Crystal  System  Theory  Remark  Lower limit of the common logarithm of the Co(0001)-to-SiO$_{2}$ uptake-rate ratio at 150 °C  Lower limit of the common logarithm of the Co(0001)-to-SiO$_{2}$ uptake-rate ratio at 350 °C  Upper bound of log_10(r_Co(0001)/r_SiO$_{2}$), r = uptake rate, at 150 °C  Upper bound of log_10(r_Co(0001)/r_SiO$_{2}$), r = uptake rate, at 350 °C
bare Co(0001) versus amorphous SiO2 with 4.1 OH per nm²  initial uptake of HfCl4 after the inhibitor ethanol (100 Pa; a layer with a one-molecule gap in each cell wherever it stays), precursor at 10 Pa  transition-state theory on r2SCAN+rVV10 (no better than guessing on published processes)  this method missed its lab check on sticking probabilities; first steps on ideal surfaces, not a film's selectivity; one patch of a glass that a learned potential made; the limits are for a further step that takes 1 s or no time; the slab has a lower form; this approach missed its lab check on selectivity; uptake on Co(0001) is rough  -5.0  -4.8  -3.8  -3.5